Simulation summary

SnIn2AuBa (I4mm) by r²SCAN (remark: metallic, and in good metals electrons carry most of the heat) → bulk-to-shear modulus ratio 2.42, compressional wave velocity 3.15 km/s, transverse sound velocity 1.63 km/s, average sound speed v_avg 1.82 km/s, θD 179 K, κL,min 0.39 W/(m K)
ZnSb2H4F16 (P-1) by r²SCAN+rVV10 → occupation n_3d per Zn atom 10, centroid of the occupied Zn 3d PDOS (E_VBM = 0) -2.26 eV, occupation n_5s per Sb atom 0.6, centroid of the occupied Sb 5s PDOS (E_VBM = 0) -7.13 eV, occupation n_5p per Sb atom 0.8, centroid of the occupied Sb 5p PDOS (E_VBM = 0) -3.74 eV
WCr4Pt (F-43m) by r²SCAN (remark: With all its spins parallel, the crystal lies 2.4 meV per spin above this order in r2SCAN, which is far less than in the model. So its spins don't follow the model, and none of these values can be relied on) → average spin moment per Cr atom including induced moments 0.69 μB
ordered GeTe0.25Se0.75 (Pmn2_1) by HSE06 → calculated minimum direct band gap 0.94 eV, calculated E_gap with SO coupling 0.82 eV, calculated minimum direct band gap with spin-orbit coupling 0.88 eV